Simulation summary

Q: What does DFT (r2SCAN) give for MgPd$_4$Al$_3$ in P4/mmm?
A: The L* is 82, the a* is 9, the CIELAB b* (+ yellow, − blue) is 45 and the colour coordinate C* (CIELAB) is 46.